DFT results

crystal  system  theory  remark  result
pristine (001) facet of m-HfO2  C atom (bonded to 2 H and C, and to Hf of the surface) of intact adsorbed C2H4, coverage 0.95 per nm²  PBEsol ΔSCF on r2SCAN+rVV10 geometries  not checked against measurements; the surface is metastable, as it has a lower form; a bond of the surface opens  core-level C 1s binding-energy shift (relative to C bonded to 2 H and C in gaseous C2H4) -2.11 eV
(101) face of alpha-cristobalite SiO2 carrying 4.9 hydroxyls per square nanometre as single silanols  C atom (in C4H11GaN2; bonded to 3 H and N; one of 3 alike) of the adsorbed product of the step O-Ga(NMe2)2* + H → O-Ga(NMe2)(NMeCH2)* + H2 (earlier: Ga(NMe2)3 monomer binds at O-H and loses NMe2 as HNMe2), coverage 0.61 per nm²  r2SCAN ΔSCF on r2SCAN+rVV10 geometries  not checked against measurements; the product may have lower forms  core-level C 1s binding-energy shift (relative to C bonded to 3 H and N in gaseous Ga(NMe2)3) 0.43 eV; initial-state part of the C 1s shift (relative to C bonded to 3 H and N in gaseous Ga(NMe2)3) 0.97 eV; final-state (screening) part of the C 1s shift (relative to C bonded to 3 H and N in gaseous Ga(NMe2)3) -0.54 eV
bare Cu(111)  C atom (bonded to 2 H and 2 C; one of 2 alike) of intact adsorbed tricarbonyl(1,3-cyclohexadiene)ruthenium, coverage 1.14 per nm²  PBEsol ΔSCF on r2SCAN+rVV10 geometries  not checked against measurements; partly dissociated, with a bond stretched by over 18%; at best metastable, as a reacted form is lower; a charge-transfer final state, so the main line may lie higher  core-level C 1s binding-energy shift (relative to C bonded to 2 H and 2 C in gaseous Ru(chd)(CO)3, after adding the adsorbate-free surface's work function) -0.90 eV
0.25 ML O(hcp)/Ru(0001)-(2×2)  C atom (in C6H6, which has no bond to the surface; bonded to H and 2 C; one of 6 alike) of reacted (benzene)(1,3-cyclohexadiene)ruthenium (split into C6H8Ru (on O and Ru) and C6H6 (with no bond to the surface)), coverage 0.99 per nm²  r2SCAN ΔSCF on r2SCAN+rVV10 geometries  not checked against measurements; other products may be lower; a charge-transfer final state, so the main line may lie higher  core-level C 1s binding-energy shift (relative to C bonded to H, 2 C and Ru in gaseous Ru(C6H6)(chd), a mean over 6 such atoms, after adding the adsorbate-free surface's work function) -0.87 eV; final-state (screening) part of the C 1s shift (relative to C bonded to H, 2 C and Ru in gaseous Ru(C6H6)(chd), a mean over 6 such atoms, after adding the adsorbate-free surface's work function) -1.71 eV